Calculated properties

Compound	Space group	Theory	Volume [Å³ per atom]
TaSbO5	No. 107	LDA+U	18.3